DFT results

At the DFT-r2SCAN level, a free-standing 0.41 nm thick (010) film of TiSi2 in Fddd (with a the shortest axis and c the longest, 6 atomic layers, both faces Si-terminated and cut 0.72 Å above the next Ti layer) (remark: this method missed its lab check on elements' work functions; partly reconstructed from the ideal cut) shows a work function of 4.41 eV.

According to ωB97M-V/C-PCM//B3LYP-D4, the splitting of the SiH2-Si bond by OH⁻ at a (100)-type edge atom of a water-solvated ten-atom silicon cage with dangling bonds saturated by hydrogen (1 M etchant, 3 more waters treated explicitly, associative channel) (remark: this method missed its lab check; the change with temperature is unreliable) has a log10 of the Eyring rate per bond in s⁻¹ (80 °C, 1 mol/L of etchant) of 4.5.

At the collision theory for hard spheres 5 Å across level, the ReCl4 + SiH3Cl abstraction channel of the gas-phase ReCl5 + SiH3 reaction (remark: not checked against measurements; no saddle was found, and the real rate may be far lower) shows a log10 of an upper bound on the rate constant in cm³ molecule⁻¹ s⁻¹ (100 °C, high-pressure limit) of -9.4, a log10 of an upper bound on the rate constant in cm³ molecule⁻¹ s⁻¹ (200 °C, high-pressure limit) of -9.3, a log10 of an upper bound on the rate constant in cm³ molecule⁻¹ s⁻¹ (300 °C, high-pressure limit) of -9.3 and a log10 of an upper bound on the rate constant in cm³ molecule⁻¹ s⁻¹ (400 °C, high-pressure limit) of -9.3.

According to RPBE//rev-vdW-DF2, H2 adsorbed on CH2CHCHCH2-precovered Ru(0001) with 2.0 CH2CHCHCH2 per nm² (in-plane cell area 1.02 nm²) (remark: the same calculation in rev-vdW-DF2 missed its lab check on clean surfaces; an adsorbed state may be short-lived; it may split as it lands) has a change in adsorption energy from the clean surface (positive if weaker) of 0.11 eV.

At the B2GP-PLYP-D3(BJ)//ωB97X-D3(BJ) level, gaseous FeOF (name: fluorooxoiron) (remark: not checked against measurements; a ground state's spin is unsure) shows a vertical ionization energy of 11.57 eV, a vertical electron affinity of 2.20 eV and an adiabatic electron affinity of 2.26 eV.

At the r2SCAN ΔSCF on r2SCAN+rVV10 geometries level, a surface O atom (bonded to 2 Hf, and to Hf of the adsorbate; 0.7 Å below the adsorbate-free surface's top heavy atom) beside the adsorbed product of the step O-H* + HfCl4 → O-HfCl3* + HCl on hydroxylated monoclinic HfO2(001), with 7.6 bridging OH per nm² (coverage 0.95 per nm²) (remark: its lab check passed, but had no case like this; the product may have lower forms) shows a core-level O 1s binding energy (from the vacuum level of the adsorbate-free surface, calibrated to one measured line) of 535.02 eV, a core-level O 1s binding-energy shift (relative to the substrate's own line) of -0.28 eV, an initial-state part of the O 1s shift (relative to the substrate's own line) of -0.32 eV and a final-state (screening) part of the O 1s shift (relative to the substrate's own line) of 0.04 eV.

According to DFT-r2SCAN, Ge on Ga's site next to interstitial H in β-Ga2O3 in C2/m (charge 0, at a 4-fold site of Ga, C1 symmetry, local vibrational mode: the highest of 3, mainly a stretch of Ge-H) has an isotope shift of the harmonic wavenumber (D in place of the defect's H) of -575.3 cm-1 and a harmonic H/D wavenumber ratio (D in place of the defect's H) of 1.403.

According to ωB97M-V//ωB97X-D3(BJ), the gas-phase reaction between SiHCl3 and SiH2 yielding the insertion product SiH2ClSiHCl2 has a reaction enthalpy at 298 K of -207.0 kJ/mol, a Gibbs energy of reaction at 100 °C and 1 bar of -154.9 kJ/mol, a Gibbs energy of reaction at 200 °C and 1 bar of -140.2 kJ/mol, a Gibbs energy of reaction at 300 °C and 1 bar of -125.4 kJ/mol and a Gibbs energy of reaction at 400 °C and 1 bar of -110.7 kJ/mol.